Simulation summary

Within r2SCAN, ferroelectric strontium bismuth niobate(111) is found to have a surface energy σ of 0.88 J m-2.

Within r2SCAN, BaCaI4 (P2/c) is found to have a clamped-ion permittivity ε∞ computed with the r2SCAN functional of 3.64.

Within r2SCAN+rVV10 with HSE06 band edges, tetragonal AuI(001) on a rhombohedral GeSb2Te4(0001) substrate is found to have a valence band offset (AuI relative to GeSb2Te4) of -0.544 eV and a conduction band offset (AuI relative to GeSb2Te4) of 1.33 eV.

Within r2SCAN+rVV10, Ni(001) on top of HfSiO4(100) (remark: this method failed a lab check: a work of adhesion's change between two substrates) is found to have a work of interfacial separation per unit area of 1.33 J m-2, a work of adhesion (lesser of the work of separation and twice the metal surface energy) of 1.33 J m-2 and a wetting angle of 123 °.

Within r2SCAN+rVV10, the fcc Ni(111)/hexagonal Co(0001) interface is found to have an interface separation energy of 5.03 J m-2, a shortest interatomic distance across the interface of 2.46 Å and a contact potential difference Φ(Ni) − Φ(Co) of -0.135 eV.

Within r2SCAN+rVV10, the hexagonal InN(10-10)/monoclinic AlGa3N4(010) [wurtzite (11-20)] interface is found to have an interface separation energy of 2.10 J m-2, a shortest interatomic distance across the interface of 1.54 Å and an interfacial dipole of 0.0252 eV.

Within r2SCAN+rVV10, the cubic BaS(100)/orthorhombic Ba5Sb4(001) interface is found to have an interface separation energy of 0.498 J m-2, a shortest interatomic distance across the interface of 3.11 Å and an interfacial dipole of 0.254 eV.

Within r2SCAN+rVV10, the tetragonal MgF2(100)/orthorhombic KAs(001) interface is found to have an interface separation energy of 0.308 J m-2, a shortest interatomic distance across the interface of 2.51 Å and an interfacial dipole of 1.26 eV.

the tetragonal PrOCl(001)/cubic C(100) interface was studied in r2SCAN+rVV10, where its interface separation energy equals 0.473 J m-2 and its shortest interatomic distance across the interface equals 2.92 Å.

Within r2SCAN+rVV10, a bilayer with Mo0.75W0.25Te2 on top of PtSSe is found to have an interlayer binding energy of 15.8 meV Å⁻², an interlayer distance d of 3.68 Å and an interfacial dipole of -0.0539 eV.

Within HSE06 with spin–orbit coupling, a CdTe/Zn0.375Cd0.625Te heterostructure (substrate: CdTe(110)) is found to have a conduction band offset (Zn0.375Cd0.625Te relative to CdTe) of 0.0131 eV, a valence band offset (CdTe relative to Zn0.375Cd0.625Te) of -0.0741 eV, a theoretical band gap of CdTe of 1.27 eV and a theoretical band gap of Zn0.375Cd0.625Te of 1.21 eV.

Within r2SCAN+rVV10, Er2OsAl3 (P63/mmc) (partner: Mg(0001), face: (0 0 1)) is found to have a Wad on Mg(0001) (r²SCAN+rVV10) of 2.20 J m-2 and a wetting ratio Wad/2γ with Mg(0001) (r²SCAN+rVV10) of 1.554.

Within r2SCAN+rVV10 with HSE06 band edges, trigonal SrSb2O6(10-12) on an orthorhombic GeAsSe(001) substrate is found to have a valence band offset (SrSb2O6 relative to GeAsSe) of -2.29 eV and a conduction band offset (SrSb2O6 relative to GeAsSe) of 0.287 eV.

Within r2SCAN+rVV10, the orthorhombic GdScO3(100)/cubic perovskite RbCaF3(110) interface is found to have an interface separation energy of 1.39 J m-2, a shortest interatomic distance across the interface of 2.05 Å and an interfacial dipole of 0.782 eV.

the In2AsP(110)/AuAl2 interface was studied in r2SCAN with HSE06 band edges (remark: this method failed a lab check: a barrier's change between two contacts on one III–V crystal; this method failed a lab check: a barrier's change between two nitrides or other such compounds on Si or Ge), where its Schottky barrier Φn equals -0.189 eV and its Schottky barrier Φp equals 0.940 eV.

Within r2SCAN+rVV10, the orthorhombic YSi(010)/wurtzite-stannite Cu2HgSiS4(010) interface (remark: this method failed a lab check: work of separation) is found to have an interface separation energy of 1.48 J m-2.

Pnna BiTaO4(010) on I41/amd TiO2(101) was studied in r2SCAN+rVV10, where its interface separation energy equals 0.335 J m-2, its shortest interatomic distance across the interface equals 2.60 Å and its interfacial dipole equals -0.185 eV.

a bilayer with HfSe3 on top of ZrSSe was studied in HSE06 with r2SCAN's spin-orbit shift, where its theoretical band gap of ZrSSe equals 1.38 eV and its theoretical band gap of HfSe3 equals 1.05 eV.

Within r2SCAN+rVV10, Tl(0001) on Ti2N(111) (anti-rutile structure) is found to have a work of interfacial separation per unit area of 1.44 J m-2, a work of adhesion (lesser of the work of separation and twice the metal surface energy) of 0.938 J m-2, a wetting angle of 0 ° and an equilibrium interfacial distance d0 of 2.50 Å.

Fd-3m ZnGa2O4(100) on I-42d ZnSiAs2(101) was studied in r2SCAN+rVV10, where its interface separation energy equals 1.10 J m-2, its shortest interatomic distance across the interface equals 1.71 Å and its interfacial dipole equals 0.947 eV.

Within r2SCAN+rVV10 with HSE06 band edges, body-centered cubic W(111)/hexagonal YSF(0001), fit 2 (remark: this method failed a lab check: a barrier's change between two metals on one substrate) is found to have a Schottky barrier Φn of 0.559 eV and a Schottky barrier Φp of 2.97 eV.

the cubic YMg(110)/cubic Y2O3(110) interface was studied in r2SCAN+rVV10, where its shortest interatomic distance across the interface equals 2.16 Å and its interfacial dipole equals 2.61 eV.

Within r2SCAN, the (10-12) surface of Y2ZrN3 (P-3m1) is found to have a surface energy σ of 1.27 J m-2.

Within a dielectric-dependent hybrid with spin–orbit coupling, a LaAl0.5Sc0.5O3/SrHf0.25Sn0.75O3 heterostructure (substrate: Ba0.5Pb0.5Zr0.5Ge0.5O3(001)) (remark: this method failed a lab check: barrier for electrons) is found to have a conduction band offset (SrHf0.25Sn0.75O3 relative to LaAl0.5Sc0.5O3) of -1.42 eV.

the Ni(110)/single-layer SnS junction was studied in r2SCAN+rVV10 with HSE06 band edges (remark: the sheet didn't stay whole; this method failed a lab check: a barrier's change between two contacts, against spectra), where its Schottky barrier Φn equals 0.670 eV and its Schottky barrier Φp equals 1.47 eV.

the monoclinic HfSe3(001)/cubic ErNiSb(110) interface was studied in r2SCAN+rVV10, where its interface separation energy equals 1.23 J m-2, its shortest interatomic distance across the interface equals 2.34 Å and its interfacial dipole equals 0.956 eV.

Within r2SCAN, the HfSiO4–BaSi interface (remark: a learned potential made the glass) is found to have a work function of the separated electrode of 2.24 eV and a work per unit area to separate the interface without relaxation of 2.14 J m-2.

Within r2SCAN+rVV10, the cubic ErSb(100)/tetragonal SnO2(100) interface (remark: this method failed a lab check: work of separation) is found to have an interface separation energy of 1.15 J m-2.

Within r2SCAN+rVV10, the ε-Cu15Si4(100)/CsCl-type TiRe(100) interface is found to have an interface separation energy of 4.53 J m-2, a shortest interatomic distance across the interface of 2.38 Å and a contact potential difference Φ(Cu15Si4) − Φ(TiRe) of 0.126 eV.

Within r2SCAN+rVV10, P-3m1 Ti2O(01-11) on I-42d ZnSnAs2(110) is found to have a shortest interatomic distance across the interface of 2.44 Å and an interfacial dipole of -1.21 eV.

Within r2SCAN+rVV10, the M'-type GdTaO4(001)/hexagonal ZnO(11-20) interface is found to have an interface separation energy of 2.03 J m-2, a shortest interatomic distance across the interface of 1.93 Å and an interfacial dipole of 0.715 eV.

Within r2SCAN+rVV10, Cmc21 BaMgF4(010) on I-42d CuInS2(101) is found to have an interface separation energy of 0.292 J m-2, a shortest interatomic distance across the interface of 2.24 Å and an interfacial dipole of -0.460 eV.